Compound & Symmetry & Method & Result \\
\hline
ZnNi(CN)$_{2}$ & R3m & r2SCAN meta-GGA & formation enthalpy 0.3 eV/atom \\
HfMnSb & P6$_{3}$/mmc & r²SCAN with spin-orbit coupling in second variation & magnetocrystalline anisotropy constant K (r2SCAN) 0.47 MJ/m³; magnetocrystalline anisotropy energy per magnetic atom (r2SCAN) 0.166 meV; orbital contribution μ$_{L}$ to the moment of the most magnetic atom in r²SCAN 0.068 μ_B \\
LaGeTaO$_{6}$ & P312 & DFT (PBE) & volume per atom 14 A^3/atom \\
Pb$_{2}$ReTcO$_{6}$ & Fm-3m & r2SCAN meta-GGA & formation enthalpy -1.4 eV/atom \\
TlLuTe2 & R-3m & r2SCAN meta-GGA & volume per atom 34 A^3/atom \\
Hf2Zr2Ga3 & P6/mmm & r2SCAN meta-GGA & formation enthalpy -0.6 eV/atom \\
Ta$_{2}$WC$_{3}$ & P6$_{3}$/mmc & r2SCAN meta-GGA & volume per atom 11 A^3/atom \\
WCo$_{7}$P$_{2}$ & I4/mmm & r2SCAN meta-GGA & μ_0M (r2SCAN) 0.18 T \\
MgCoAl5 & P4/mmm & r2SCAN meta-GGA & crystallographic density D$_{x}$ 3.25 g/cm3; E$_{hull}$ (compound itself excluded from the hull) 55 meV/atom; cohesive energy (E$_{coh}$) 3.66 eV/atom; DOS at the Fermi level 0.35 per eV per atom \\
natisite-type Li$_{2}$TiGeO$_{5}$ & - & HSE06 hybrid DFT & calculated minimum vertical gap between the valence and conduction bands 5.84 eV \\
Fe5CoPd2 & R-3m & r2SCAN meta-GGA & magnetic moment 2.2 Bohr magnetons per atom \\
TlHg$_{2}$GaSe$_{4}$ & I222 & an optimally tuned hybrid (PBE-based, with a spin-orbit correction) & excess of the minimum direct energy gap over E$_{g}$ as predicted by the optimally tuned hybrid 0.57 eV \\
Cs$_{2}$PbF$_{6}$ & P-3m1 & DD-r²SCANH with spin-orbit coupling & difference between the lowest direct and fundamental band gaps (E$_{dir}$ − E$_{g}$) in DD-r2SCANH 0.00 eV \\
CoPt$_{2}$O$_{3}$ & C2 & r²SCAN+U & incompressibility 212 GPa \\
Pd$_{3}$Ga & I4/mmm & DFT (PBE) & formation enthalpy -0.5 eV/atom \\
PbB$_{2}$O$_{3}$F$_{2}$ & P31m & r²SCAN+rVV10 & magnetic moment 0.0 Bohr magnetons per atom \\